Computed values

crystal	space group	method	remark	result
trigonal HfMoCP	P3m1, #156	PET-OMAD-S (machine-learned potential)	-	shear modulus (Hill average) 119.9 GPa; Young's modulus (Hill average) 302.5 GPa; elastic constant C11 323.6 GPa; elastic constant C12 112.9 GPa; elastic constant C13 156.6 GPa; elastic constant C33 445.4 GPa
trigonal Au$_4$NiAgSn$_6$	P3m1, #156	PET-OMat-S (machine-learned potential)	-	shear modulus (Hill average) 20.06 GPa; Young's modulus (Hill average) 54.94 GPa; elastic constant C11 87.63 GPa; elastic constant C12 62.35 GPa; elastic constant C13 52.55 GPa; elastic constant C33 124.1 GPa
trigonal InGaAs$_2$	P3m1, #156	PET-OMat-S (machine-learned potential)	-	shear modulus (Hill average) 28.73 GPa; Young's modulus (Hill average) 72.20 GPa; elastic constant C11 88.74 GPa; elastic constant C12 34.94 GPa; elastic constant C13 21.40 GPa; elastic constant C33 112.2 GPa
tetragonal Al$_5$P$_4$Bi	I-4, #82	GFN1-xTB (tight binding)	-	shear modulus (Hill average) 28.46 GPa; Young's modulus (Hill average) 73.46 GPa; elastic constant C11 90.55 GPa; elastic constant C12 39.49 GPa; elastic constant C13 45.68 GPa; elastic constant C33 84.07 GPa
orthorhombic Mg$_3$Ge$_2$O$_7$	Cmc2$_1$, #36	MACE-MPA-0 (machine-learned potential)	-	shear modulus (Hill average) 91.38 GPa; Young's modulus (Hill average) 231.6 GPa; Poisson's ratio (Hill average) 0.267; longitudinal speed of sound in a polycrystal 7.884 km/s; transverse speed of sound in a polycrystal 4.442 km/s; elastic Debye temperature 686.0 K
hexagonal HfS	P6$_3$mc, #186	GGA-PBE	-	shear modulus (Hill average) 21.50 GPa; Young's modulus (Hill average) 60.27 GPa; energy relative to the P-6m2 structure 501.7 meV/atom; Poisson's ratio (Hill average) 0.402
CdZnSiO4	Pmma	MACE-MPA-0+D3(BJ) (machine-learned potential)	-	shear modulus (Hill average) 56.30 GPa; Young's modulus (Hill average) 151.2 GPa; Poisson's ratio (Hill average) 0.343; longitudinal speed of sound in a polycrystal 6.426 km/s; transverse speed of sound in a polycrystal 3.140 km/s; elastic Debye temperature 469.2 K
tetragonal LiGaO$_2$	P4$_1$2$_1$2, #92	MACE-MPA-0 (machine-learned potential)	-	shear modulus (Hill average) 42.76 GPa; Young's modulus (Hill average) 109.9 GPa; elastic constant C11 122.6 GPa; elastic constant C12 60.63 GPa; elastic constant C13 62.42 GPa; elastic constant C33 154.1 GPa
Hg2Zn2S3Se	P3m1	RPBE	doubtful	shear modulus (Hill average) 15.00 GPa; Young's modulus (Hill average) 40.92 GPa; elastic constant C11 65.81 GPa; elastic constant C12 42.10 GPa; elastic constant C13 36.75 GPa; elastic constant C33 93.20 GPa
tetragonal NbW$_2$Ge$_3$Si$_3$	I4mm, #107	PET-OMat-S (machine-learned potential)	-	shear modulus (Hill average) 131.0 GPa; Young's modulus (Hill average) 313.8 GPa; elastic constant C11 290.8 GPa; elastic constant C12 130.0 GPa; elastic constant C13 81.59 GPa; elastic constant C33 391.4 GPa
orthorhombic Ti$_2$MoAl$_5$	Pmm2, #25	PET-OMAD-S (machine-learned potential)	-	shear modulus (Hill average) 72.18 GPa; Young's modulus (Hill average) 180.0 GPa
Fe3Pt2Ni3	P4mm	MACE-MPA-0 (machine-learned potential)	-	shear modulus (Hill average) 83.85 GPa; Young's modulus (Hill average) 220.3 GPa; elastic constant C11 254.9 GPa; elastic constant C12 167.7 GPa; elastic constant C13 159.5 GPa; elastic constant C33 292.1 GPa